DFT results

A neutral N vacancy (site 1 of 6) in ScAl2N3 [Cm] (36-atom cell, from the pure elements) was studied in SevenNet-l3i5+D3(BJ) (machine-learned potential), where its defect formation enthalpy ΔH<sub>f</sub> equals 4.37 eV. Within SOGGA, the (001) surface of W2Mo9 [C2/m] (10.9 Å film) (remark: doubtful: it includes the strain energy of another functional's geometry) is found to have a surface energy γ of 3.81 J m-2. Br<sub>O</sub> (site 3 of 3) in monoclinic CsNbP<sub>2</sub>O<sub>8</sub> [C2/m, #12] (1-in-24 replacement) was studied in r2SCAN+rVV10, where its net magnetic moment of the simulation cell (spin only) equals 1 μB and its highest spin moment of any atom equals 0.502 μB. As<sub>Te</sub> (site 2 of 5) in triclinic ordered PbSn<sub>4</sub>Se<sub>2.5</sub>Te<sub>2.5</sub> [P1, #1] (1-in-10 replacement) was studied in GGA-PBEsol, where its unit-cell parameter a equals 4.349 Å, its unit-cell parameter b equals 8.608 Å, its c equals 15.58 Å, its average bond length at the dopant site (6 nearest neighbors) equals 2.913 Å and its atomic volume change ΔΩ/Ω<sub>0</sub> equals -1.581 %.